First-principles data

KNaPtAs2 in Cmcm / r2SCAN+rVV10 (remark: doubtful: it includes the strain energy of another functional's geometry) / formation energy -0.59 eV per atom
EuAg4In8 in C2/m, monoclinic, neutral indium vacancy defect (site 3 of 4), supercell size: 26 atoms / HSEsol / density of states within about 0.4 eV of the Fermi level 0.302 states/eV per atom / spin polarisation near the Fermi level 0.65 % / net spin moment of the cell 14.23 μB / largest spin moment on one atom 7.013 μB
Ca2Zn3InGa4 in C222, orthorhombic / BLYP / density of states within about 0.4 eV of the Fermi level 0.308 states/eV per atom
VIr5 in Cmmm, orthorhombic, (100) face, 5.7 Å slab / r2SCAN+SOC / density of states within about 0.2 eV of the Fermi level 1.132 states/eV per atom
ZrCu2Sn in P63/mmc, neutral Sn vacancy, 32-atom cell / r2SCAN+SOC / density of states within about 0.4 eV of the Fermi level 0.270 states/eV per atom
Hf3S5Te in P31m, trigonal / GGA-PBEsol / computed widest gap near the Fermi level 0.885 eV / computed gap between filled and empty levels 0.885 eV
ScGeTe3 in P2_1/m, monoclinic, ultrathin sheet, layer number N = 1 / rVV10 / density of states within about 0.2 eV of the Fermi level 0.498 states/eV per atom
Tl6SI4 in P4/mnc, tetragonal, neutral thallium vacancy defect (site 2 of 2), 44-atom supercell, referenced to the pure elements / r2SCAN+rVV10 (remark: doubtful: a missing or small moment may come from starting with too little spin, or none) / formation energy 1.97 eV
SrMg4 in I4/m, (110) surface, 10.2 Å film / HSE / computed band gap 0.00 eV
Sc3PdAg2 in P4/mmm, tetragonal / r²SCAN / volume 19.2 Å³ per atom
BaFeN3 in P-1, triclinic / GGA-PBEsol / lattice constant a 4.456 Å / lattice constant b 6.007 Å / lattice constant c 7.366 Å
ordered Hf0.75Zr0.25S1.25Te0.75 in Pm, monoclinic, neutral sulfur vacancy defect (site 3 of 5), 24-atom supercell, referenced to the pure elements / r2SCAN+rVV10 (remark: doubtful: it includes the strain energy of another functional's geometry) / formation energy 4.69 eV
SrPdTe in P6_3/mmc, hexagonal, iodine replacing tellurium, sublattice concentration 1/18 / OFR2 / computed gap between filled and empty levels 0.000 eV
InB3N4 in P3m1, trigonal, neutral interstitial boron, 32-atom supercell, referenced to the pure elements / optB88-vdW (remark: doubtful: it includes the strain energy of another functional's geometry) / formation energy 0.53 eV
Co2PtNi2Al5 in P4/mmm, (101) surface, 8.3 Å film / GGA-PBEsol / net magnetic moment 0.10 μB per atom
BaPdRhGe2 in I-4m2, tetragonal, gold replacing palladium, sublattice concentration 1/5 / WC / density of states within about 0.4 eV of the Fermi level 0.654 states/eV per atom
Hf6VAs2 in P31m, trigonal, tantalum replacing hafnium (12-fold site), sublattice concentration 1/18 / HSE / density of states within about 0.4 eV of the Fermi level 0.518 states/eV per atom
Ti5V8 in R-3m, rhombohedral, neutral vanadium vacancy defect (12-fold site), supercell size: 52 atoms / GGA-PBEsol / density of states within about 0.4 eV of the Fermi level 1.460 states/eV per atom
Y2CoAl in P4/mmm / HSE / density of states within about 0.4 eV of the Fermi level 0.402 states/eV per atom / spin polarisation near the Fermi level 17.93 % / largest spin moment on one atom 1.776 μB
MgLaZnIn2 in I-4m2, tetragonal, (100) face, 9.0 Å slab / GGA-PBEsol / work function 3.24 eV
MgGeP2 in I-42d, Pd substituting for Mg, 1 in 8 / PET-OMAD-S (machine-learned potential) / substitution energy 1.03 eV
W2Si in Fddd, (010) surface, 4.2 Å film / r²SCAN / work function 4.22 eV
TeSO4 in Ima2, orthorhombic / MACE-MPA-0 (machine-learned potential) / formation energy -1.23 eV per atom
ordered InTe0.25Se0.375S0.375, neutral selenium antisite on the indium site (site 7 of 8) in a sheet, 32-atom supercell, referenced to the pure elements / HSE (remark: doubtful: it includes the strain energy of another functional's geometry) / formation energy 2.09 eV